Simulation summary

When the Ge$_{As}$ defect (site 2 of 5) in Ga$_{2}$Al$_{4}$As$_{5}$Sb (space group #8) (1 in 15) is calculated with r²SCAN, the substitution energy is 1.7 eV. When the Ba$_{K}$ defect (12-fold site) in K$_{8}$Na$_{3}$Tl$_{13}$ (space group #166) (1 in 8) is calculated with PBEsol, the substitution energy is -0.6 eV. When the Cu$_{Au}$ defect in Ca$_{2}$AuAg (space group #225) (1 in 8) is calculated with LDA (remark: doubtful: it includes the strain energy of another functional's geometry), the substitution energy is 1.6 eV. When Zr substituting for Sc (8-fold site) in Sc5Si3 (space group P63/mcm) (1 in 30) is calculated with r²SCAN, the substitution energy is 0.1 eV. When Fe substituting for Co (next to 2 Co, 4 Cr and 6 Hf) in HfCrCo (space group Amm2) (1 in 12) is calculated with PBEsol, the substitution energy is 0.1 eV. When Sb substituting for Si (site 5 of 7) in GeSi15 (space group R3) (1 in 30) is calculated with PET-MAD-S 1.6 (machine-learned potential), the substitution energy is 0.4 eV. We ran MS1 on the Pb$_{In}$ defect (site 1 of 2) in Y$_{9}$In$_{3}$O$_{2}$ (space group #164) (1 in 6) (remark: doubtful: it includes the strain energy of another functional's geometry) and found that its substitution energy is 0.1 eV. When P substituting for Te in CuAlSeTe (space group Cc) (1 in 10) is calculated with r²SCAN-L (remark: doubtful: it includes the strain energy of another functional's geometry), the substitution energy is 0.5 eV. When Hg substituting for Ga in Sr3Ga2P4 (space group C2/c) (1 in 8) is calculated with vdW-DF3-opt1 (remark: doubtful: it includes the strain energy of another functional's geometry), the substitution energy is 1.5 eV. We ran r²SCAN on the Si$_{Cr}$ defect in C15 NbCr$_{2}$ (1 in 16) and found that its substitution energy is -2.1 eV. We ran SevenNet-l3i5 (machine-learned potential) on the As$_{Te}$ defect (6-fold site) in Te$_{4}$O$_{9}$ (space group #148) (1 in 8) (remark: doubtful: it includes the strain energy of another functional's geometry) and found that its substitution energy is 0.1 eV. When the Co$_{Rh}$ defect in Sr$_{3}$RhN$_{3}$ (space group #176) (1 in 4) is calculated with LDA (remark: doubtful: it includes the strain energy of another functional's geometry), the substitution energy is -0.3 eV. We ran HSE06 on the Bi$_{Hg}$ defect in HgZn$_{3}$O$_{4}$ (space group #31) (1 in 4) (remark: doubtful: it includes the strain energy of another functional's geometry) and found that its substitution energy is -0.6 eV. We ran PBEsol on the Zn$_{Ge}$ defect in argutite (GeO$_{2}$) (1 in 16) and found that its substitution energy is 4.5 eV. We ran LDA on the Se$_{O}$ defect (next to 1 Mg and 3 Ti) in karrooite (MgTi$_{2}$O$_{5}$) (1 in 30) (remark: doubtful: it includes the strain energy of another functional's geometry) and found that its substitution energy is 6.3 eV. We ran r²SCAN on the Sb$_{Se}$ defect (next to 1 Pt and 2 Ti) in TiPtS$_{2}$Se$_{2}$ (space group #6) (1 in 8) (remark: doubtful: it includes the strain energy of another functional's geometry) and found that its substitution energy is 1.2 eV. When the Cl$_{S}$ defect in SnSSe (space group #216) (1 in 16) is calculated with LDA (remark: doubtful), the substitution energy is -1.1 eV. We ran SevenNet-0 (machine-learned potential) on the N$_{O}$ defect in CaRh$_{3}$O$_{4}$ (space group #223) (1 in 16) and found that its substitution energy is 2.8 eV. When the W$_{Ti}$ defect in TiFe$_{3}$C (space group #221) (1 in 8) is calculated with rMS-RPBEl (remark: doubtful: it includes the strain energy of another functional's geometry), the substitution energy is 1.7 eV. We ran N12 on Li substituting for Pb (site 4 of 7) in Pb7S3SeTe3 (space group Cm) (1 in 21) (remark: doubtful: it includes the strain energy of another functional's geometry) and found that its substitution energy is -0.3 eV. When the In$_{Ge}$ defect (site 5 of 8) in Sn$_{3}$Ge$_{8}$Si$_{3}$ (space group #8) (1 in 16) is calculated with PBEsol (remark: doubtful: it relaxed to a cell whose proportions differ from the given one's by over 8%), the substitution energy is 0.4 eV. We ran LDA on the Li$_{Ge}$ defect (site 2 of 2) in ScGe$_{2}$BiSe$_{5}$ (space group #156) (1 in 8) (remark: doubtful: it includes the strain energy of another functional's geometry) and found that its substitution energy is -1.6 eV. When Cd substituting for Ti (7-fold site) in Ti5Se4 (space group I4/m) (1 in 15) is calculated with r²SCAN+SOC (remark: doubtful: it includes the strain energy of another functional's geometry), the substitution energy is 2.4 eV. We ran WC on the Ta$_{Hf}$ defect in HfMoGa$_{6}$ (space group #123) (1 in 4) (remark: doubtful: it includes the strain energy of another functional's geometry) and found that its substitution energy is 0.9 eV.